- BiSbS<sub>3</sub> (C2/m), freestanding sheet, 1 ML: LDA theoretical direct gap E<sub>g</sub>,dir 1.327 eV
- SnSi<sub>3</sub> (R-3m), Al<sub>Sn</sub>, 1 out of 8: LDA DOS within ~0.4 eV of E<sub>F</sub> 0.098 states/eV per atom
- ZnSiN<sub>2</sub> (11-20) (P3m1), 9.1 Å thick film: PET-OMat-S (machine-learned potential) surface energy γ 0.9 J/m^2
- Zr<sub>4</sub>CAs<sub>4</sub> (I4/mmm): PBEsol (remark: without LO-TO splitting) highest phonon wavenumber at q = 0 (without LO–TO splitting) 370 cm⁻¹
- FeB-type TiSi (Pnma): rev-vdW-DF2 DOS within ~0.2 eV of E<sub>F</sub> 0.302 states/eV per atom
- PtNi3Al4 (Cmmm), (100) surface, 8.7 Å film: PBEsol surface energy γ 2.4 J/m^2
- Fe (001) (Fm-3m), 10.2 Å thick film: EAM (force field) surface energy γ 1.6 J/m^2; vs expt.: Fe (δ, Im-3m): mean surface energy 2.08 J/m² (solid at melting point)
- wurtzite AlN (P63mc), Sc substituting for Al, 1 in 18: PBEsol theoretical max. energy gap near E<sub>F</sub> 4.037 eV, theoretical electronic gap between occupied and empty levels 4.037 eV; vs expt.: undoped AlN (P63mc): band gap 6.02 eV